Simulation summary

monoclinic HfO$_{2}$(001) sandwiched between Ti$_{3}$AlC(001) electrodes, O atom (bonded to 2 Hf at 2.00 to 2.03 Å and 1 Ti at 2.15 Å; 2.9 Å from the defect's centre; 2.1 Å into the monoclinic HfO2(001) from the electrode's outer plane) at interstitial N (0.4 Å outside the electrode's outer plane) in a stack / LAK ΔSCF on r2SCAN geometries (remark: atoms' shifts narrowly missed their lab check; one small model of the interface; the stack's own moments are left out) / O 1s core-level shift (CLS) referenced to the same atom in the defect-free cell: -0.05 eV
low-cristobalite SiO$_{2}$ (101) facet terminated by single silanols at 4.9/nm², O atom (in H5HfO3Si; bonded to H and Hf; accepting an H bond from O; one of 2 alike) of the adsorbed product of the step Hf-O-H* + SiH3(NiPr2) → Hf-O-SiH3* + HNiPr2 (earlier: HfCl4 binds at O-H and loses Cl as HCl, then H2O replaces the grafted group's Cl with OH, releasing HCl (three times)), surface coverage 0.61 nm⁻² / PBEsol ΔSCF on r2SCAN+rVV10 geometries (remark: not checked against measurements; the product may have lower forms) / oxygen 1s core-electron binding energy shift (ΔCEBE) from O bonded to 2 H in gaseous H$_{2}$O: -2.19 eV
a-InGaZnO (In:Ga:Zn = 4:2:3), O atom (neighbours In at 2.14 Å (which has 4 O), In at 2.17 Å (6 O), In at 2.37 Å (6 O), In at 2.38 Å (7 O); 2.74 Å from the defect) at an O vacancy holding one H (charge +1; as H on metal; the missing O was bonded to 2 In and 2 Zn; nearest metals Zn at 1.8 Å, Zn at 1.9 Å, In at 2.0 Å, In at 2.6 Å and In at 3.7 Å) / HSE06 ΔSCF on r2SCAN geometries (remark: not checked against measurements; a learned potential made the glass; without the cell's charged background, about 0.2 eV higher per unit of positive charge) / O 1s XPS binding energy shift vs. the mean over O atoms in the defect-free film: -0.17 eV
Si$_{4}$O$_{5}$N$_{2}$ film on the Si(001) substrate, O atom (bonded to 2 Si at 1.62 to 1.67 Å with an angle of 129°; 1.9 Å from the defect's centre; 5.2 Å into the amorphous Si4O5N2 from the interface) at a Si dangling bond (backed by two N and one O) with added F (charge 0; 4.1 Å into the amorphous Si4O5N2 from the interface) in a stack / HSE06 ΔSCF (remark: atoms' shifts narrowly missed their lab check; one small model of the interface) / O 1s core-level shift (CLS) referenced to the same atom in the defect-free cell: 0.32 eV
clean Pt(111), O atom (in O3Ru; bonded to Ru, and to Pt of the surface; one of 2 alike) of the adsorbed product of the step RuO4 → RuO3* + O*, surface coverage 0.94 nm⁻² / r2SCAN ΔSCF on r2SCAN+rVV10 geometries (remark: not checked against measurements; the program warned about the relaxation's electronic state; the product may have lower forms) / O 1s CLS vs. Ru-bonded O in gas-phase RuO$_{4}$ (WF of the adsorbate-free surface added): -3.77 eV / initial-state part of BE(O 1s) + Φ(adsorbate-free surface) − BE(1s of Ru-bonded O in RuO$_{4}$ gas): -0.28 eV / final-state component ΔE$_{final}$ of the O 1s shift from O bonded to Ru in RuO$_{4}$ gas, after addition of the work function of the surface without adsorbate: -3.49 eV
a-InGaZnO (In:Ga:Zn = 2:1:1), O atom (neighbours Ga at 1.94 Å (which has 5 O), Zn at 2.04 Å (4 O), Zn at 2.13 Å (4 O), In at 2.16 Å (4 O); 2.65 Å from the defect) at an O vacancy (charge 0; the missing O was bonded to 3 In and 1 Zn; nearest metals In at 1.8 Å, In at 2.0 Å, Zn at 2.1 Å, In at 2.6 Å and Ga at 3.3 Å) / HSE06 ΔSCF on r2SCAN geometries (remark: not checked against measurements; a learned potential made the glass) / O 1s XPS binding energy shift vs. the mean over O atoms in the defect-free film: 0.25 eV
a-HfO$_{2}$/a-In$_{2}$O$_{3}$ stack, O atom (bonded to 2 In at 2.03 to 2.21 Å and 1 Hf at 2.04 Å; 1.0 Å into the amorphous In2O3 from the interface) in a stack / PBEsol ΔSCF on HSE06 geometries (remark: atoms' shifts narrowly missed their lab check; one small model of the interface) / ΔBE(O 1s) vs. the amorphous In$_{2}$O$_{3}$ interior mean: -0.17 eV / O 1s BE shift due to initial-state effects, relative to the average BE inside the a-In$_{2}$O$_{3}$ layer: -0.36 eV / O 1s binding-energy shift due to final-state effects (reference: average line inside the amorphous In$_{2}$O$_{3}$ film): 0.19 eV
amorphous indium-zinc oxide (1:2 In:Zn), O atom (neighbours In at 2.06 Å (which has 3 O), In at 2.19 Å (6 O), In at 2.20 Å (6 O); 1.71 Å from the defect) at an O vacancy holding two H (charge 0; as two H on metals; the missing O was bonded to 4 In; nearest metals In at 2.3 Å, In at 2.6 Å, In at 2.6 Å, In at 2.8 Å and Zn at 3.0 Å) / r2SCAN ΔSCF (remark: not checked against measurements; a learned potential made the glass) / O 1s XPS binding energy shift vs. the mean over O atoms in the defect-free film: -0.50 eV
TiN(001)/m-HfO$_{2}$(010)/TiN(001) stack with 3.7 extra O atoms per nm², O atom (bonded to 4 Hf at 2.15 to 2.40 Å; 4.3 Å into the monoclinic HfO2(010) from the electrode's outer plane) in a stack / LAK ΔSCF on r2SCAN geometries (remark: atoms' shifts narrowly missed their lab check; one small model of the interface; the shift's zero is unsure by a few tenths of an eV) / ΔE$_{B}$(O 1s) relative to the m-HfO$_{2}$(010) average taken 3–5.5 Å from the metal electrode: 0.26 eV
amorphous indium-zinc oxide (1:3 In:Zn), O atom (of a hydroxyl; neighbours Zn at 1.94 Å (which has 4 O), Zn at 2.07 Å (4 O), In at 2.38 Å (6 O); H at 0.973 Å; 0.97 Å from the defect) at interstitial H (charge -1; as a hydroxyl; nearest metals In at 2.4 Å, Zn at 2.5 Å, Zn at 2.6 Å, Zn at 2.8 Å and Zn at 2.9 Å) / r2SCAN ΔSCF (remark: a learned potential made the glass; it may ionize in a larger cell; metals trap two of the electrons, and in HSE06 such forms are almost never as stable as charge +1; includes a lasting rearrangement of the glass; without the cell's charged background, about 0.2 eV higher per unit of positive charge) / O 1s XPS binding energy shift vs. the mean over O atoms in the defect-free film: 1.32 eV
amorphous InGaZnO4 of low density (4.75 g/cm³), O atom (neighbours Ga at 1.86 Å (which has 4 O), Zn at 2.00 Å (3 O), Zn at 2.06 Å (4 O), In at 2.32 Å (6 O)), defect-free, quenched sample 8 / LAK ΔSCF on r2SCAN geometries (remark: not checked against measurements; a learned potential made the glass) / O 1s XPS binding energy shift vs. the mean over O atoms in the defect-free film: -0.15 eV
monoclinic HfO2 (space group P21/c), Ru on Hf's site, charge -2, atom: O with 3 Hf at 2.11 to 2.20 Å and 1 Ru at 2.34 Å, 2.3 Å from the defect / HSE06 ΔSCF on r2SCAN geometries (remark: such values missed their lab check) / O 1s core-level shift relative to the same site in the perfect crystal: -0.96 eV / O 1s XPS chemical shift vs. the mean of all oxygen sites in the defect-free crystal: -0.70 eV
a-InGaZnO (In:Ga:Zn = 1:1:4), O atom (of a hydroxyl; neighbours Zn at 2.01 Å (which has 4 O), Zn at 2.12 Å (4 O), In at 2.14 Å (5 O); H at 1.011 Å; 1.01 Å from the defect) at interstitial H (charge +1; as a hydroxyl; nearest metals Zn at 2.3 Å, Zn at 2.4 Å, Zn at 2.4 Å, In at 2.5 Å and Zn at 2.6 Å) / r2SCAN ΔSCF (remark: a learned potential made the glass; includes a lasting rearrangement of the glass; without the cell's charged background, about 0.2 eV higher per unit of positive charge) / O 1s XPS binding energy shift vs. the mean over O atoms in the defect-free film: 1.45 eV
bare RuAl(110), O atom (in CO; bonded to C; one of 2 alike) of reacted dicobalt hexacarbonyl tert-butylacetylene (split into C10H9Co2O4 (on Al and Ru), 2 × CO (on Ru) and H (on Ru)), coverage 1.00 per nm² / PBEsol ΔSCF on r2SCAN+rVV10 geometries (remark: not checked against measurements; other products may be lower) / core-level O 1s binding-energy shift (relative to O bonded to C in gaseous CCTBA, after adding the adsorbate-free surface's work function): -3.00 eV
amorphous indium-zinc oxide (5:1 In:Zn), random atom, pristine structure / r2SCAN ΔSCF (remark: not checked against measurements; a learned potential made the glass) / shift in O 1s core-electron binding energy (ΔCEBE) from the O average of the film without defects, maximum of 16 sites: 0.53 eV / 1σ spread of the O 1s core-level binding-energy shift over 16 sites: 0.36 eV / avg. ΔBE(O 1s) (6 sites bonded to 3 In, vs. mean O BE of the defect-free film): -0.13 eV / ΔE$_{B}$(O 1s) averaged over the 4 sites with a first coordination shell of 3 In and 1 Zn, measured from the mean O value in the film without defects: 0.07 eV / avg. ΔBE(O 1s) (5 sites bonded to 4 In, vs. mean O BE of the defect-free film): 0.36 eV / site-averaged Zn 2p CLS (4 sites, site BE minus mean Zn BE in the defect-free film): 0.01 eV
amorphous indium-zinc oxide (2:1 In:Zn), O atom (of a hydroxyl; neighbours In at 2.21 Å (which has 6 O), In at 2.28 Å (6 O); H at 0.967 Å; 0.97 Å from the defect) at an O vacancy holding two H (charge +2; as one H on metal and a hydroxyl; the missing O was bonded to 2 In and 2 Zn; nearest metals In at 2.0 Å, Zn at 2.1 Å, In at 2.7 Å, Zn at 3.3 Å and Zn at 3.4 Å) / r2SCAN ΔSCF (remark: a learned potential made the glass; without the cell's charged background, about 0.2 eV higher per unit of positive charge) / O 1s XPS binding energy shift vs. the mean over O atoms in the defect-free film: 1.43 eV
SiO$_{2}$ film on the Si(110) substrate, O atom (bonded to 2 Si at 1.58 to 1.80 Å with an angle of 132°; 0.0 Å from the defect's centre; 5.8 Å into the amorphous SiO2 from the interface) at an O dangling bond (backed by one Si) (charge -1; 5.8 Å into the amorphous SiO2 from the interface) in a stack / HSE06 ΔSCF (remark: atoms' shifts narrowly missed their lab check; one small model of the interface; atoms move off their sites) / O 1s core-level shift (CLS) referenced to the same atom in the defect-free cell: -2.84 eV
Al2O3 on Al0.25Ga0.75N(0001), O atom (bonded to 3 Al at 1.82 to 1.95 Å; 5.2 Å from the defect's centre; 3.3 Å into the amorphous Al2O3 from the interface at the Ga face (0001) of Al0.25Ga0.75N) at an O vacancy (charge +2; 4.8 Å into the amorphous Al2O3 from the interface at the Ga face (0001) of Al0.25Ga0.75N) in a stack / r2SCAN ΔSCF on HSE06 geometries (remark: atoms' shifts narrowly missed their lab check; one small model of the interface; the glass has partly ordered; includes a wider rearrangement of the stack) / O 1s XPS peak shift toward higher binding energy from the average position inside the amorphous Al$_{2}$O$_{3}$ before the defect is introduced: 0.91 eV
amorphous In-Ga-Zn oxide (In:Ga:Zn = 1:3:6), O atom (neighbours Ga at 1.84 Å (which has 4 O), Zn at 2.00 Å (4 O), Zn at 2.03 Å (4 O), Zn at 2.04 Å (5 O)), defect-free, quenched sample 1 / r2SCAN ΔSCF (remark: not checked against measurements; a learned potential made the glass) / O 1s XPS binding energy shift vs. the mean over O atoms in the defect-free film: 0.08 eV
a-InGaZnO (In:Ga:Zn = 4:1:1), O atom (neighbours Ga at 1.90 Å (which has 5 O), In at 2.01 Å (5 O), In at 2.07 Å (6 O)), quenched structure 3, no defects / LAK ΔSCF on r2SCAN geometries (remark: not checked against measurements; a learned potential made the glass) / O 1s XPS binding energy shift vs. the mean over O atoms in the defect-free film: 0.20 eV
a-InGaZnO (In:Ga:Zn = 5:1:3), O atom (of a hydroxyl; neighbours In at 2.25 Å (which has 6 O), In at 2.33 Å (5 O), In at 2.42 Å (6 O); H at 0.988 Å; 0.99 Å from the defect) at interstitial H (charge -1; as a hydroxyl; nearest metals Zn at 2.6 Å, In at 2.8 Å, In at 2.9 Å, In at 3.1 Å and In at 3.1 Å) / r2SCAN ΔSCF (remark: a learned potential made the glass; metals trap two of the electrons, and in HSE06 such forms are almost never as stable as charge +1; includes a lasting rearrangement of the glass; without the cell's charged background, about 0.2 eV higher per unit of positive charge) / O 1s XPS binding energy shift vs. the mean over O atoms in the defect-free film: 0.44 eV
HfO$_{2}$/N-incorporated SiO$_{2}$ on (001) silicon, O atom (bonded to 2 Si at 1.65 to 1.67 Å with an angle of 145°; 3.5 Å from the defect's centre; 1.2 Å into the amorphous SiO2 from the Si/SiO2 interface at the channel's lower face) at a Si dangling bond (backed by three Si) (charge +1; 0.8 Å into the Si from the Si/SiO2 interface at the channel's lower face) in a stack / HSE06 ΔSCF (remark: atoms' shifts narrowly missed their lab check; one small model of the interface) / O 1s XPS peak shift on the binding-energy scale, measured from the mean position inside the defect-free amorphous SiO$_{2}$ covering the top of the channel: -0.04 eV
amorphous Al2O3 on amorphous In3GaZn2O8, O atom (bonded to 2 Al at 1.75 to 1.91 Å and 1 In at 2.21 Å; 2.5 Å from the defect's centre; 0.9 Å into the amorphous Al2O3 from the interface) at an O vacancy (charge 0; 0.1 Å into the amorphous In3GaZn2O8 from the interface) in a stack / HSE06 ΔSCF (remark: atoms' shifts narrowly missed their lab check; one small model of the interface; not converged with the cell's size; includes this model's interface dipole) / O 1s XPS peak shift toward higher binding energy from the average position inside the amorphous In$_{3}$GaZn$_{2}$O$_{8}$ before the defect is introduced: 0.41 eV
a-InGaZnO (In:Ga:Zn = 1:3:2), O atom (neighbours Ga at 1.87 Å (which has 4 O), Ga at 1.88 Å (4 O), Ga at 2.04 Å (5 O)), quenched structure 2, no defects / LAK ΔSCF on r2SCAN geometries (remark: not checked against measurements; a learned potential made the glass) / O 1s XPS binding energy shift vs. the mean over O atoms in the defect-free film: 0.57 eV